Crystal	Case	Functional	Remark	Result
gaseous Rh(C4H6)	name: (butadiene)rhodium	ωB97M-V//ωB97X-D3(BJ)	a ground state's spin is unsure	change in the anion's energy on relaxing from the neutral's geometry -0.09 eV
isolated system of one neutral lithium atom and one neutral hafnium atom	ΔE = E_pair − ΣE_atom, lowest electronic state identified	scalar-relativistic CCSD(T)	not checked against measurements; lacks spin-orbit coupling, which matters here	interaction energy (2.2 Å apart) 0.034 eV
diamond cubic silicon	gold–nitrogen complex (Au_Si–N_Si), charge 0, spin 1, about C3v symmetry, nucleus: Au with 3 Si at 2.41 Å, part of the defect and with the most spin	DD-PBE0 on HSE06 geometries	transition-metal guests' couplings missed their lab check; the ground state is unsure; the orbital term is left out, and may be large	isotropic ¹⁹⁷Au hyperfine coupling a -40.0 MHz; axial ¹⁹⁷Au hyperfine coupling b (A∥ = a + 2b) -10.2 MHz
atomic O on the Al-terminated γ-TiAl(110) surface	indices of the four-atom cell, 1.5 O atoms/nm², most stable site	RPBE on rescaled rev-vdW-DF2 geometries	the same calculation in rev-vdW-DF2 missed its lab check on pure metals	adsorption energy (O taken from gaseous H2O minus H2, negative if exothermic) -1.48 eV
wurtzite AlN with Gd on 8.33% of the cation sites	(0001) film at +1% biaxial strain, one quasi-random Al44Gd4N48 cell, uniform polarization reversal through the layered hexagonal structure	GGA-PBEsol	the same calculation in r2SCAN+rVV10 missed its lab check; real films switch at far lower fields	intrinsic coercive field from the path's steepest slope (forward) 28.7 MV/cm; intrinsic coercive field from the path's steepest slope (backward) 28.5 MV/cm
amorphous InZnO_x (In/Zn = 1/2)	O atom (of a hydroxyl; neighbours In at 2.24 Å (which has 6 O), In at 2.26 Å (6 O), In at 2.28 Å (3 O); H at 1.005 Å; 1.0 Å from the defect) at interstitial H (charge -1; as a hydroxyl; nearest metals In at 2.6 Å, Zn at 2.7 Å, In at 2.8 Å, Zn at 2.8 Å and Zn at 2.9 Å)	HSE06 ΔSCF on r2SCAN geometries	a learned potential made the glass; metals trap two of the electrons, and in HSE06 such forms are almost never as stable as charge +1; includes a lasting rearrangement of the glass; without the cell's charged background, about 0.2 eV higher per unit of positive charge	core-level O 1s binding-energy shift (relative to its element's mean in the defect-free film) 0.77 eV
tetragonal (P42/nmc) Hf0.5Zr0.5O2 with Lu on 12.5% of the cation sites and Ta on 12.5% of the cation sites	stress-free, one quasi-random Hf12Zr12Lu4Ta4O64 cell	HSE06 on r2SCAN+rVV10 geometries	not checked against measurements	highest filled level relative to the polar Pca21 phase's (aligned at the anions) -0.09 eV; lowest empty level relative to the polar Pca21 phase's (aligned at the anions) 0.10 eV
4H-SiC(0001), with one OH on each top Si atom	etch step (*C)3Si(OH) + HBr(g) → (*C)2SiBr(OH) + *CH (HBr breaking the Si-C back bond), 0.98 nm² cell	r2SCAN+rVV10	not checked against measurements; on the hexagonally stacked one of this polytype's two terraces	adsorption energy before reaction (negative if bound) -0.32 eV; reaction energy (from the separated reactants to the product) 3.04 eV
TiN(111), with a full layer of NH in the places of the next N	band of the bend of NH bonded to three Ti (the highest in wavenumber of 3 such; 3 modes per cell), lateral cell size 0.9 nm²	rev-vdW-DF2	such values missed their lab check in r2SCAN+rVV10; an idealized termination	harmonic wavenumber (intensity-weighted mean) 679 cm-1
gas-phase dissociative ionization e⁻ + SnMe2(tBu) → SnMe2⁺ + tBu + 2 e⁻	-	B2GP-PLYP-D3(BJ)//ωB97X-D3(BJ)	not checked against measurements	thermochemical threshold energy at 0 K 8.94 eV
clean (111) surface of bixbyite In2O3	reaction In* + 3 CH3COOH(g) → In vacancy holding 3 H + In(CH3COO)3(g) at a top In atom (originally bonded to 5 O), lateral cell area of 1.78 nm²	r2SCAN+rVV10	this method missed its lab check on which materials etch	overall reaction energy per atom removed -1.02 eV
amorphous InZnO_x (In/Zn = 1/3)	O atom (bonded to 3 In; to 4 In without the defect; 2.76 Å from the defect) at an O vacancy holding two H (charge +2; as one H on metal and a hydroxyl; the missing O was bonded to 2 In and 2 Zn; nearest metals Zn at 1.8 Å, Zn at 2.3 Å, In at 2.5 Å, In at 2.6 Å and Zn at 2.8 Å)	HSE06 on r2SCAN geometries	such values missed their lab check; a learned potential made the glass	quadrupole coupling C_Q of ¹⁷O 4.52 MHz